DFT results

Formula  Symmetry  System  Method  Remark  Result
SnMnLi2S4  Pna2_1  T = 300 K  r2SCAN  -  frequency below which heat is carried in 100 nm grains (50%) 49 cm-1; frequency below which heat is carried in 100 nm grains (90%) 113 cm-1
Ag2VO2(PO4) (silver vanadium phosphorus oxide)  C2/m  holes in the valence band  HSE06 + SOC  The holes are so heavy that they may hop rather than move in bands, which the calculation assumes  Seebeck coefficient at 900 K (doping 1e+18 per cm³) 819 μV/K; Seebeck coefficient at 900 K (doping 1e+19 per cm³) 621 μV/K; Seebeck coefficient at 900 K (doping 1e+20 per cm³) 422 μV/K; Seebeck coefficient at 900 K (doping 1e+21 per cm³) 224 μV/K
ThCu2Ba2Se5  C2/m  -  r²SCAN+rVV10  -  rms displacement at 298 K (Ba, a) 0.109 Å; rms displacement at 298 K (Ba, b) 0.094 Å; rms displacement at 298 K (Ba, c) 0.124 Å; rms displacement at 298 K (Cu, a) 0.122 Å; rms displacement at 298 K (Cu, b) 0.129 Å; rms displacement at 298 K (Cu, c) 0.109 Å
In4Se3S  P6_3mc  -  r²SCAN+rVV10 and r²SCAN  -  mean longitudinal polar phonon 28 meV
Rb2LiAsO4  Cmc21  -  r2SCAN  signs depend on the cell's orientation  Pockels coefficient (r51) -1.79 pm/V; Pockels coefficient (r13) -1.73 pm/V; Pockels coefficient (r33) 1.58 pm/V; Pockels coefficient (r42) 0.56 pm/V; Pockels coefficient (r23) 0.35 pm/V
GaSe (gallium(II) selenide)  P-6m2  -  r2SCAN  -  powder d 21.0 pm/V; largest d with pump and harmonic polarised alike 30.5 pm/V; Miller ratio 0.105 pm/V
AgNa2Sb  Cmcm  T = 300 K  r²SCAN+rVV10  -  frequency below which heat is carried (50%) 32 cm-1; frequency below which heat is carried (90%) 97 cm-1
alpha-osmium tetraphosphide  -  -  r2SCAN  -  rms displacement at 298 K (Os, a) 0.049 Å; rms displacement at 298 K (Os, b) 0.049 Å; rms displacement at 298 K (Os, c) 0.046 Å; rms displacement at 298 K (P, a) 0.058 Å; rms displacement at 298 K (P, b) 0.058 Å; rms displacement at 298 K (P, c) 0.058 Å